According to RPBE//rev-vdW-DF2, atomic Ni adsorbed on Ni/Si-terminated NiSi(010) (axes b < a < c) (remark: the same calculation in rev-vdW-DF2 missed its lab check) has a ΔE_form vs. Ni(s) of -0.47 eV.